Simulation summary

NbO₂(CNO) (space group C2) was studied in r2SCAN+rVV10, where its crystallographic density Dx equals 3.13 g/cc, its energy above the lowest-energy combination of other phases equals 722 meV/atom and its atomisation energy per atom equals 5.81 eV atom⁻¹.
Within r²SCAN, Pt2CuZn (space group P4/mmm) is found to have a crystallographic density Dx of 15.60 g/cc, an energy above the lowest-energy combination of other phases of 1 meV/atom, an atomisation energy per atom of 4.58 eV atom⁻¹ and a density of states at the Fermi level of 0.36 per eV per atom.
Within r²SCAN, La₂ReO₅ (space group I4/m) is found to have a crystallographic density Dx of 7.49 g/cc, an energy above the lowest-energy combination of other phases of -48 meV/atom and an atomisation energy per atom of 6.77 eV atom⁻¹.
BaCu₃Te₃ (space group P4/nmm) was studied in r²SCAN, where its crystallographic density Dx equals 6.73 g/cc, its atomisation energy per atom equals 3.47 eV atom⁻¹ and its density of states at the Fermi level equals 0.092 per eV per atom.
Within r²SCAN, Na₃Y(BO₃)₂ (space group Pnma) is found to have a crystallographic density Dx of 3.16 g/cc and an atomisation energy per atom of 5.75 eV atom⁻¹.
SnF₂ (space group P42₁2) was studied in r²SCAN, where its crystallographic density Dx equals 4.16 g/cc and its atomisation energy per atom equals 4.00 eV atom⁻¹. Experiment gives SnF2 (C2/c) a cohesive energy of 3.81 eV per atom (heats of formation). Experiment gives SnF2 (monoclinic, C2/c) a density of 4.87 g/cm³ (single crystal).
Within r2SCAN+rVV10, Ba2CrO4F2 (space group C2) is found to have a crystallographic density Dx of 4.43 g/cc, an energy above the lowest-energy combination of other phases of 88 meV/atom and an atomisation energy per atom of 5.45 eV atom⁻¹.
Within r²SCAN, NaLi2(BF4)3 (space group Cmcm) is found to have a crystallographic density Dx of 2.51 g/cc, an energy above the lowest-energy combination of other phases of 10 meV/atom and an atomisation energy per atom of 5.02 eV atom⁻¹.
Li₇BeB (space group P-6m2) was studied in r²SCAN, where its crystallographic density Dx equals 0.71 g/cc, its energy above the lowest-energy combination of other phases equals 166 meV/atom, its atomisation energy per atom equals 2.23 eV atom⁻¹ and its density of states at the Fermi level equals 0.33 per eV per atom.
Within PBE, ReAgAl (space group P4/nmm) is found to have a crystallographic density Dx of 11.32 g/cc, an energy above the lowest-energy combination of other phases of 47 meV/atom, an atomisation energy per atom of 4.75 eV atom⁻¹ and a density of states at the Fermi level of 0.57 per eV per atom.
Within r²SCAN, SrGaGe (space group P-6m2) is found to have a crystallographic density Dx of 5.14 g/cc, an energy above the lowest-energy combination of other phases of 21 meV/atom, an atomisation energy per atom of 3.45 eV atom⁻¹ and a density of states at the Fermi level of 0.34 per eV per atom.
PbPd(CO₃)₂ (space group P-1) was studied in r²SCAN, where its crystallographic density Dx equals 5.43 g/cc, its energy above the lowest-energy combination of other phases equals 41 meV/atom and its atomisation energy per atom equals 5.15 eV atom⁻¹.
Within r²SCAN, BeS2 (space group I-42d) is found to have a crystallographic density Dx of 2.35 g/cc, an energy above the lowest-energy combination of other phases of 221 meV/atom and an atomisation energy per atom of 3.83 eV atom⁻¹.
Mg₂RhP (space group Fm-3m) was studied in r²SCAN, where its crystallographic density Dx equals 4.92 g/cc, its atomisation energy per atom equals 3.34 eV atom⁻¹ and its density of states at the Fermi level equals 0.337 per eV per atom.
Within LDA, CoCu₂Ga₄ (space group P4/mmm) is found to have a crystallographic density Dx of 8.45 g/cc and a density of states at the Fermi level of 0.31 per eV per atom.
KLa₂CuTeS₃ (space group Cmcm) was studied in r²SCAN, where its crystallographic density Dx equals 4.49 g/cc, its energy above the lowest-energy combination of other phases equals 27 meV/atom and its atomisation energy per atom equals 4.79 eV atom⁻¹.
hexagonal Ni2In (space group P63/mmc) was studied in r²SCAN, where its crystallographic density Dx equals 9.45 g/cc, its energy above the lowest-energy combination of other phases equals 138 meV/atom, its atomisation energy per atom equals 3.91 eV atom⁻¹ and its density of states at the Fermi level equals 0.49 per eV per atom.
BiInSe₂S (space group R3m) was studied in r2SCAN+rVV10, where its crystallographic density Dx equals 6.49 g/cc, its energy above the lowest-energy combination of other phases equals 48 meV/atom and its atomisation energy per atom equals 3.28 eV atom⁻¹.
Within PBEsol, LuY₂Al (space group P4/mmm) is found to have a crystallographic density Dx of 6.20 g/cc and a density of states at the Fermi level of 1.12 per eV per atom.
Within r2SCAN+rVV10, KAlH₂F₂ (space group P4/mbm) is found to have a crystallographic density Dx of 2.39 g/cc, an energy above the lowest-energy combination of other phases of 44 meV/atom and an atomisation energy per atom of 3.79 eV atom⁻¹.
Pb(SCN)Cl (space group P-1) was studied in r²SCAN, where its crystallographic density Dx equals 4.35 g/cc and its atomisation energy per atom equals 4.27 eV atom⁻¹.
Within r2SCAN+rVV10, LaCuSi (space group P6₃/mmc) is found to have a crystallographic density Dx of 6.00 g/cc, an energy above the lowest-energy combination of other phases of -86 meV/atom, an atomisation energy per atom of 5.06 eV atom⁻¹ and a density of states at the Fermi level of 0.30 per eV per atom.
Within r2SCAN+rVV10, CsBiSb (space group C2/m) is found to have a crystallographic density Dx of 5.52 g/cc, an energy above the lowest-energy combination of other phases of 61 meV/atom and an atomisation energy per atom of 2.40 eV atom⁻¹.
Within r²SCAN, MgAl₄B (space group P6/mmm) is found to have a crystallographic density Dx of 2.42 g/cc, an energy above the lowest-energy combination of other phases of 247 meV/atom, an atomisation energy per atom of 3.51 eV atom⁻¹ and a density of states at the Fermi level of 0.36 per eV per atom.
AlTaO₄ (space group Pbcn) was studied in r2SCAN+rVV10, where its crystallographic density Dx equals 7.56 g/cc, its energy above the lowest-energy combination of other phases equals -34 meV/atom and its atomisation energy per atom equals 7.18 eV atom⁻¹. When it is measured, the density is 7.47 g/cm³ (alumotantite).
LiZnSi (space group F-43m) was studied in PBEsol, where its crystallographic density Dx equals 3.45 g/cc and its density of states at the Fermi level equals 0.37 per eV per atom.
Y₂POF (space group P-3m1) was studied in r2SCAN+rVV10, where its crystallographic density Dx equals 4.73 g/cc, its energy above the lowest-energy combination of other phases equals 147 meV/atom and its atomisation energy per atom equals 6.36 eV atom⁻¹.
Within r²SCAN, CsNaAc₂O₄ (space group P6₃/mmc) is found to have a crystallographic density Dx of 6.95 g/cc, an energy above the lowest-energy combination of other phases of 39 meV/atom and an atomisation energy per atom of 5.25 eV atom⁻¹.
Within r²SCAN, NH₄In₂I₃ (space group P3m1) is found to have a crystallographic density Dx of 4.45 g/cc, an energy above the lowest-energy combination of other phases of 26 meV/atom and an atomisation energy per atom of 2.74 eV atom⁻¹.
Within r2SCAN+rVV10, RaAgO₂ (space group Cmcm) is found to have a crystallographic density Dx of 8.00 g/cc, an energy above the lowest-energy combination of other phases of 50 meV/atom, an atomisation energy per atom of 4.15 eV atom⁻¹ and a density of states at the Fermi level of 0.16 per eV per atom.
monoclinic NaN₃ was studied in PBEsol, where its crystallographic density Dx equals 1.87 g/cc. In the lab, NaN3 (R-3m) shows a density of 1.85 g/cm³ (298 K).
Ce₄Rh₃ (space group I-43d) was studied in r²SCAN, where its crystallographic density Dx equals 8.56 g/cc, its energy above the lowest-energy combination of other phases equals -10 meV/atom, its atomisation energy per atom equals 5.30 eV atom⁻¹ and its density of states at the Fermi level equals 1.89 per eV per atom.